Simulation summary

* threefold-coordinated Si atom (two Si neighbors, one O neighbor, one dangling bond) near the substrate interface in Si(001)/SiO2/HfO2 model 2, 0.5 Å into the Si from interface 1, the upper (001) face of Si against SiO2, total charge -1, reaction: Si-H + H in a bond of the channel → bare Si + H2: r²SCAN (remark: one path at one site in one model; the bonds that change differ from those named; an end point may not be fully relaxed; the products have a lower arrangement; the same calculation in HSE06 missed its lab check) energy of the final state relative to the neutral dangling bond alone, H2 in the gas and an electron at the conduction edge of Si 0.13 eV